Calculated properties

Ba2ZnSe3 [Pnma] was studied in r²SCAN+rVV10, where its lowest exciton binding energy including phonon screening equals 0.0610 eV, its phonon-screened radius of the lowest exciton equals 11.4 angstrom, its 90th-percentile phonon energy weighted by contribution to ionic screening equals 28 meV, its relative decrease in lowest-exciton binding energy from ionic screening equals 51 % and its E_b(direct exciton)/ħω(highest polar phonons) equals 2.17.
rhombohedral Tl3BiF6 [R3, no. 146] was studied in r²SCAN+rVV10, where its lowest exciton binding energy including phonon screening equals 0.4094 eV, its phonon-screened radius of the lowest exciton equals 2.9 angstrom, its relative decrease in lowest-exciton binding energy from ionic screening equals 45 % and its 90th-percentile phonon energy weighted by contribution to ionic screening equals 49 meV.
trigonal Hg3PCl3 [P-3m1, no. 164] was studied in r²SCAN+rVV10, where its lowest exciton binding energy including phonon screening equals 0.0389 eV, its phonon-screened radius of the lowest exciton equals 14.6 angstrom, its relative decrease in lowest-exciton binding energy from ionic screening equals 64 % and its 90th-percentile phonon energy weighted by contribution to ionic screening equals 26 meV.
Within r²SCAN+D4, zircon-type bismuth vanadate is found to have a lowest exciton binding energy including phonon screening of 0.0630 eV, a phonon-screened radius of the lowest exciton of 5.2 angstrom, a relative decrease in lowest-exciton binding energy from ionic screening of 80 % and a 90th-percentile phonon energy weighted by contribution to ionic screening of 114 meV.
tetragonal rubidium cadmium bromide (RbCdBr3) [I4/mcm, no. 140] was studied in r²SCAN+rVV10, where its lowest exciton binding energy including phonon screening equals 0.1243 eV, its phonon-screened radius of the lowest exciton equals 8.9 angstrom, its 90th-percentile phonon energy weighted by contribution to ionic screening equals 24 meV, its relative decrease in lowest-exciton binding energy from ionic screening equals 47 % and its E_b(direct exciton)/ħω(highest polar phonons) equals 5.14.